DFT results

## GeSi₄C [P3m1], neutral Si antisite on the C site (Si_{C}), 24-site supercell, all Δμ = 0 relative to the elemental phases
rVV10 results
remark: doubtful: it includes the strain energy of another functional's geometry
energy of formation: -1.01 eV

## MgIr₂Si [Fm3̄m], neutral Si antisite on the Ir site (Si_{Ir}), 32-site supercell, all Δμ = 0 relative to the elemental phases
r²SCAN results
energy of formation: 3.00 eV

## BeCd₄Zn₃Te₈ [Pm], neutral Zn-site vacancy (V_{Zn}) (site 1 of 3), 32-site supercell, all Δμ = 0 relative to the elemental phases
PET-OMAD-S (machine-learned potential) results
energy of formation: 2.01 eV

## cubic calcium titanium oxide [Pm3̄m], neutral O-site vacancy (V_{O}), 40-site supercell, all Δμ = 0 relative to the elemental phases
GGA-PBE results
remark: doubtful: it includes the strain energy of another functional's geometry
energy of formation: 5.23 eV

## Ru₅CuAl₆ [Cmmm], neutral Ru-site vacancy (V_{Ru}) (site 2 of 3), 24-site supercell, all Δμ = 0 relative to the elemental phases
SevenNet-l3i5 (machine-learned potential) results
energy of formation: 1.10 eV

## InGaAsSb [P3m1], neutral Ga-site vacancy (V_{Ga}) (next to 4 As), 32-site supercell, all Δμ = 0 relative to the elemental phases
SCAN results
remark: doubtful: it includes the strain energy of another functional's geometry
energy of formation: 2.82 eV

## In₄GaP₃As₂ [Cm], neutral P interstitial (Pᵢ), 30-site supercell, all Δμ = 0 relative to the elemental phases
LDA results
remark: doubtful: it includes the strain energy of another functional's geometry
energy of formation: 2.56 eV

## Ge₂SiN₄ [R3m], neutral Si-site vacancy (V_{Si}) (6-fold site), 28-site supercell, all Δμ = 0 relative to the elemental phases
LDA results
remark: doubtful: it includes the strain energy of another functional's geometry
energy of formation: 10.48 eV

## LiPdGa₂ [Fm3̄m], neutral Li-site vacancy (V_{Li}), 32-site supercell, all Δμ = 0 relative to the elemental phases
r²SCAN results
remark: doubtful: it includes the strain energy of another functional's geometry
energy of formation: 0.48 eV

## La₃Al₁₁ [C2/m], neutral Al-site vacancy (V_{Al}) (10-fold site), 28-site supercell, μ_Al at the Al-rich limit
rev-vdW-DF2 results
remark: doubtful: it includes the strain energy of another functional's geometry
energy of formation: 0.91 eV

## bridgmanite (magnesium metasilicate), neutral Mg-site vacancy (V_{Mg}), 40-site supercell, all Δμ = 0 relative to the elemental phases
PBEsol+D3 results
remark: doubtful: it includes the strain energy of another functional's geometry
energy of formation: 8.87 eV

## zirconium mononitride [P6₃/mmc], neutral C interstitial (Cᵢ), 36-site supercell, μ_N at the N-rich limit
PET-OMat-S (machine-learned potential) results
energy of formation: 4.28 eV